Simulation summary

At the r²SCAN+rVV10 level, Cu<sub>2</sub>Ga<sub>2</sub>Te<sub>3</sub>Se (C2, no. 5) shows a net magnetization of 0.0 μB/atom.
At the r²SCANh level, SrMg<sub>8</sub>Hg<sub>7</sub>Zn<sub>16</sub>S<sub>32</sub> (P-42m, no. 111) shows a net magnetization of 0.0 μB/atom.
According to rev-vdW-DF2, LiHf<sub>3</sub>Se<sub>6</sub> (P-3m1, no. 164) has a net magnetization of 0.0 μB/atom.
According to r²SCAN+rVV10, Cu<sub>2</sub>SiTe<sub>3</sub> (Cc, no. 9) has a net magnetization of 0.0 μB/atom.